Computed values

- gaseous Mo(NtBu)H⁺, triplet, cation of: (tert-butylimido)hydridomolybdenum: ωB97X-D3(BJ) net Hirshfeld charge on the Mo atom 0.90 e, NtBu Hirshfeld charge 0.18 e, Hirshfeld charge of the monatomic H ligand on the Mo center -0.08 e, unpaired spin population on molybdenum from Hirshfeld analysis 2.15, Hirshfeld spin population of the tert-butylimido group -0.16, Hirshfeld spin population on the terminal H atom bonded to the central Mo 0.01
- gaseous Mo(NtBu)2H⁻, triplet, anion of: bis(tert-butylimido)hydridomolybdenum: ωB97X-D3(BJ) (remark: a ground state's spin is unsure) net Hirshfeld charge on the Mo atom 0.32 e, Hirshfeld charge on each tert-butylimido ligand -0.54 e, Hirshfeld charge of the monatomic H ligand on the Mo center -0.24 e, unpaired spin population on molybdenum from Hirshfeld analysis 1.90, Hirshfeld spin population on each tert-butylimido ligand 0.03, Hirshfeld spin population on the terminal H atom bonded to the central Mo 0.03
- gaseous MoSF, name: fluorosulfidomolybdenum: ωB97X-D3(BJ) net Hirshfeld charge on the Mo atom 0.57 e, net Hirshfeld charge on the S atom -0.27 e, net Hirshfeld charge on the F atom -0.30 e, unpaired spin population on molybdenum from Hirshfeld analysis 3.06, unpaired spin population on sulfur from Hirshfeld analysis -0.12, unpaired spin population on fluorine from Hirshfeld analysis 0.06
- gaseous MoFCl2⁺, triplet, cation of: dichlorofluoromolybdenum: ωB97X-D3(BJ) net Hirshfeld charge on the Mo atom 1.00 e, net Hirshfeld charge on the F atom -0.10 e, Hirshfeld charge on each Cl atom 0.05 e, unpaired spin population on molybdenum from Hirshfeld analysis 1.77, unpaired spin population on fluorine from Hirshfeld analysis 0.00, Hirshfeld spin on each Cl 0.12